Computed values

transition-state theory on HSE06-D3(BJ)//r²SCAN+rVV10 predicts that the reaction Ru(dmbd)(CO)3 → Ru(dmbd)(CO)2* + CO (Ru(dmbd)(CO)3 = tricarbonyl(2,3-dimethylbutadiene)ruthenium) on bare amorphous HfO2 (1.19 nm² cell, gas at 10 Pa) (remark: r2SCAN+rVV10 missed its lab check on sticking probabilities; a lower path may exist; one patch of a glass that a learned potential made) has a log10 of the net rate per site in s⁻¹, ignoring competing reactions (150 °C) of -4.5, a log10 of the net rate per site in s⁻¹, ignoring competing reactions (250 °C) of -3.7, a log10 of the net rate per site in s⁻¹, ignoring competing reactions (350 °C) of -3.6 and a log10 of the net rate per site in s⁻¹, ignoring competing reactions (450 °C) of -3.4.